Simulation summary

r²SCAN+U predicts that monoclinic double perovskite FeCoLa2O6 has a hull distance of 0.0 meV atom⁻¹ and a crystal density of 6.98 g/cm^3.
r2SCAN meta-GGA gives Sc2Au4Zn5 (Fmmm) an Au-site V_zz of -5.76 ×10²¹ V/m² and a quadrupole asymmetry parameter for gold of 0.33.
r²SCAN+rVV10 predicts that Ga3AsSe3 (No. 8) has a square root of the a-axis mean-square displacement of Se at 298 K of 0.102 Å, a r.m.s. amplitude of vibration of selenium parallel to the b axis at 298 K of 0.117 Å and a √⟨u_c²⟩ of Se at 298 K of 0.102 Å.
r2SCAN meta-GGA gives TlPmS2O8 (No. 12) (remark: 4f levels left out) a bandgap calculated with spin–orbit coupling (SOC) of 5.37 eV and a computed minimum direct band gap with spin-orbit coupling of 5.42 eV.